First-principles data

| compound | symmetry | case | functional | remark | result |
|---|---|---|---|---|---|
| TaWSe3Te | P3m1 | neutral Te-on-W antisite (next to 6 Se), 36-atom cell, from the pure elements | r2SCAN+rVV10 | doubtful: the cells may differ in a second way, such as a distortion that only some of them made, so their differences needn't come from the stated change | formation energy 3.8 eV |
| NaRb2P | P6_3/mmc | - | DFT (r2SCAN) | - | volume 34 Å³ per atom |
| nickel(III) fluoride | - | thin film exposing the (11-20) face, about 10 Å thick, with H for the outermost F | hybrid DFT (HSE06) | - | electron affinity 6.7 eV |
| Y4N2S2Se | C2/m | neutral Se on the S site, 27-atom cell, from the pure elements | LAK | doubtful: it includes the strain energy of another functional's geometry | formation energy 0.6 eV |